DFT results

HSE06 on r2SCAN+rVV10 geometries run on free-standing (110) slab of tetragonal (P42/nmc) ZrO2 with 6 cation layers, indexed on a 3.6 × 3.6 × 5.2 Å cell, at -1.5% biaxial strain, bare (remark: not checked against measurements; it may have no barrier to the lower form; only metastable; the k-mesh can miss a band edge) finished: electron affinity (from the bulk band edge, mean of both faces) = 3.30 eV
HSE06 run on diamond cubic Si [Fd-3m], As on Si's site next to interstitial C, in its lowest form at each charge finished: relaxation volume (charge +1, Fermi level at the valence band top) = 9.9 Å³, relaxation volume (charge +1, Fermi level at the conduction band bottom) = 7.1 Å³, slope of the formation energy with tensile biaxial strain in the (001) plane (charge +1, Fermi level at the valence band top, minimum over orientations) = -184 meV/%, slope of the formation energy with tensile biaxial strain in the (001) plane (charge +1, Fermi level at the valence band top, maximum over orientations) = 104 meV/%, slope of the formation energy with tensile strain under uniaxial stress along [110] (charge +1, Fermi level at the valence band top, minimum over orientations) = -95 meV/%, slope of the formation energy with tensile strain under uniaxial stress along [110] (charge +1, Fermi level at the valence band top, maximum over orientations) = 99 meV/%
HSE06 on r2SCAN geometries run on non-crystalline InGaZnO4, O atom (bonded to 1 In, 1 Ga and 1 Zn; 2.93 Å from the defect) at an O vacancy holding two H (charge +2; as one H on metal and a hydroxyl; the missing O was bonded to 3 In; nearest metals In at 2.0 Å, In at 2.1 Å, In at 2.3 Å, Zn at 3.1 Å and In at 3.2 Å) (remark: such values missed their lab check; a learned potential made the glass) finished: quadrupole coupling C_Q of ¹⁷O = 4.10 MHz
RPBE//r2SCAN+rVV10 run on OH-terminated SiO2(101) (α-cristobalite, single silanols, 4.9 OH nm⁻²), etch step (*O)3SiF + H2O(g) + H2O(g) → (*O)2SiF(OH) + *OH + H2O(g) (H2O breaking the Si-O back bond, with a second H2O as the proton's relay), 1.63 nm² cell (remark: r2SCAN+rVV10 missed its lab check on barriers) finished: activation barrier (from the adsorbed state) = 1.72 eV, transition-state energy (relative to the separated reactants) = 1.28 eV, reverse barrier (from the adsorbed products) = 0.33 eV
r2SCAN run on molybdenum vacancy on the (321) face of body-centered cubic molybdenum, ideal cut (remark: this method missed its lab check on pure metals' adatoms; a lower path may exist) finished: migration barrier (across [-111]) = 2.72 eV, activation energy of diffusion, formation plus migration (across [-111]) = 3.28 eV
ωB97M-V//ωB97X-D3(BJ) run on gas-phase dissociation Ga(allyl)2⁻ → Ga(allyl)⁻ (rearranged) + allyl (remark: not checked against measurements) finished: dissociation energy at 0 K = 2.22 eV
B2GP-PLYP-D3(BJ)//ωB97X-D3(BJ) run on dissociative electron attachment to gas-phase GeCl3(OSiH3) yielding Cl⁻ and GeCl2(OSiH3) (remark: not checked against measurements) finished: thermochemical threshold energy at 0 K = 0.36 eV
RPBE on rescaled PBEsol geometries run on Ir [Fm-3m], B step (close-packed, with a triangular microfacet) on the (111) surface, unreconstructed, one layer high, from the vicinal (331) surface with terraces 5.5 Å wide (remark: such dipoles came out smaller than the few measured ones) finished: step dipole moment per period (positive if it lowers the work function) = 0.179 D
r2SCAN + a Boltzmann size-effect model run on FeB-type HfSi [Pnma], (101) top surface, current along [010], single crystal with fully diffuse surfaces (remark: not checked against measurements; its bulk resistivity comes from a calculation that missed its lab check) finished: square-wire resistivity at 295 K (5 nm wide) = 71.0 μΩ cm, square-wire resistivity at 295 K (10 nm wide) = 44.5 μΩ cm, square-wire resistivity at 295 K (20 nm wide) = 30.6 μΩ cm
r2SCAN ΔSCF on r2SCAN+rVV10 geometries run on bare, unpassivated (110) RuAl, surface Ru atom (bonded to 6 Al and 4 Ru, and to N and Hf of the adsorbate; 0.2 Å above the adsorbate-free surface's top heavy atom) beside intact adsorbed HfCp(NMe2)3, coverage 1.00 per nm² (remark: its lab check passed, but had no case like this; partly dissociated, with a bond stretched by over 18%; at best metastable, as a reacted form is lower) finished: core-level Ru 3d5/2 binding-energy shift (relative to the substrate's own line) = 0.30 eV, initial-state part of the Ru 3d5/2 shift (relative to the substrate's own line) = 0.32 eV, final-state (screening) part of the Ru 3d5/2 shift (relative to the substrate's own line) = -0.02 eV
r2SCAN+rVV10 run on (Ca, V)-codoped w-AlN with Ca on 4.17% and V on 2.08% of cation sites, stress-free, one quasi-random Al45Ca2VN48 cell finished: static permittivity perpendicular to c (at fixed strain) = 8.37, static permittivity along c (at fixed strain) = 10.00
RPBE run on one Cu ad-atom on Cu(111), θ_Cl = 1/4 (remark: the same calculation in r2SCAN+rVV10 missed its lab check on metal adatoms; the added element's arrangement is assumed) finished: adsorption energy from the free atom (negative if bound) = -2.779 eV
transition-state theory on ωB97M-V//r2SCAN+rVV10 run on amorphous Si3N4 with 4.3 NH2 and 4.3 NH per nm², H2 adsorbed on a full inhibitor layer of hexafluoroacetylacetone (enol) (bound by Hhfac + NH2* → C5HO2F6* + NH3; 1.7 per nm²), 1.16 nm² cell, gas at 10 Pa (remark: r2SCAN+rVV10 missed its lab check on layers' densities and losses; one patch of a glass that a learned potential made; the slab has a lower form) finished: log10 of the equilibrium fractional coverage by the intact molecule, ignoring reactions (250 °C) = -7.0
PBEsol run on diffusion of the Co vacancy along the coincidence interface of Si-terminated CoSi2(111) with N-terminated WC-type TaN(0001), matched at 7:12 surface cells, rotated by 10.9°, TaN strained by -2.2% and -2.2% (remark: the same calculation in r2SCAN missed its lab check; an idealized interface; a lower structure may exist; the clean interface may be only metastable) finished: segregation energy from the same defect in bulk CoSi2 (negative if bound) = -1.17 eV
optB88-vdW//r2SCAN+rVV10 run on W(110) (clean surface), reaction Hf(MeCp)2Me(OMe) → C14H19HfO* + H* (by C-H scission; Hf(MeCp)2Me(OMe) = methoxo(methyl)bis(methylcyclopentadienyl)hafnium) at a full inhibitor layer of (dimethylamino)trimethylsilane (bound by SiMe3(NMe2) → SiC5H14N* + ½ H2; 2.0 per nm²), 1.48 nm² cell (remark: not checked against measurements; the inhibitors move aside, over an unknown barrier; the top may be a constrained point on the way into the layer) finished: transition-state energy (relative to the separated reactants) = 0.03 eV, shift of the transition-state energy by the inhibitor (inhibited less uninhibited surface, each at its best site) = 2.27 eV
ωB97M-V/SMD//B3LYP-D4 run on third transition state in the aqueous cleavage of the Si-Si bond of Si(SiH3)(OH)2-SiH3 (a cluster model of silicon) by OH⁻, 3 further explicit waters, etchant at 1 mol/L, associative path; at this point: H transfer finished: intrinsic atomic orbital charge on the central Si = 1.51 e, intrinsic atomic orbital charge on the leaving Si = -0.07 e
rev-vdW-DF2 run on NiSi(111) slab with one Zn atom substituted at the Si site 0.3 Å below its Ni/Si-terminated surface, axes b < a < c finished: height of Zn above the clean surface's top atoms = -0.12 Å, displacement of Zn from the lattice site = 0.20 Å, distance from Zn to the nearest Ni = 2.40 Å, distance from Zn to the nearest Si = 2.58 Å, Bader charge of Zn = 0.24 e, largest displacement of a host atom = 0.13 Å
r2SCAN-D4//ωB97X-D3(BJ) run on gas-phase reaction CH3CH2OH + Si(O)(OSiH3)3 → CH2CH2OH + Si(OH)(OSiH3)3, second reactant: a molecular model of a non-bridging oxygen, which is an Si-O radical; surface modeled: silica (remark: not checked against measurements) finished: reaction enthalpy at 298 K = -86.5 kJ/mol
r2SCAN run on additional O atom in a-Ta2N, in one cell, at the highest saddle of the easiest endless path, with nearby atoms Ta 1.95, Ta 2.00, Ta 2.00 Å away (remark: a learned potential made the glass) finished: Bader charge of O = -1.23 e, rough partial volume of O = 6.5 Å³, largest displacement of a host atom (one of N) = 0.38 Å
B2GP-PLYP-D3(BJ)//ωB97X-D3(BJ) run on F⁻ formation from gaseous PH2F by electron-induced ion-pair dissociation, leaving PH2⁺ (remark: not checked against measurements) finished: thermochemical threshold energy at 0 K = 11.10 eV
optB86b-vdW on r2SCAN geometries run on TiRu [Pm-3m], vacancy-mediated migration of Mo, on Ru's site, paired with a vacancy of Ru (remark: not checked against measurements) finished: solute-vacancy binding energy (positive if they attract) = -0.04 eV
r2SCAN+rVV10 run on fluorinated ZnO(10-10) in the wurtzite structure, 11.9×10¹⁴ F/cm², ligand transfer F* + Al(C2H5)3 → C2H5* + AlF(C2H5)2, which hands C2H5 to a top Zn atom (originally bonded to 4 F and 1 O), 1.34 nm² cell (remark: the surface is metastable, as it has a lower form) finished: Bader charge of the reacting F atom at the transition state = -0.88 e, Bader charge of the reacting Al atom at the transition state = 2.38 e, Bader charge of the reacting C atom at the transition state = -0.35 e
LAK on r2SCAN geometries run on amorphous 5:1:3 indium-gallium-zinc oxide, O atom (bonded to 1 In and 2 Zn; 3.45 Å from the defect) at an O vacancy holding one H (charge +1; as H on metal; the missing O was bonded to 1 Ga and 2 Zn; nearest metals Ga at 1.8 Å, Zn at 2.0 Å, Zn at 2.3 Å, Zn at 2.9 Å and Zn at 3.2 Å) (remark: such values missed their lab check; a learned potential made the glass) finished: quadrupole coupling C_Q of ¹⁷O = -1.89 MHz
RPBE//r2SCAN+rVV10 run on chlorine-terminated Si(001)-2×1 surface with one germanium atom just beneath the reaction site, reaction SiH4(g) + Cl* → H* + SiH3Cl(g) (exchange with a surface group; the two bonds swap partners) at a surface Si atom, 2.36 nm² cell (remark: not checked against measurements; includes a rearrangement after desorption) finished: desorption energy of the gaseous product = -1.03 eV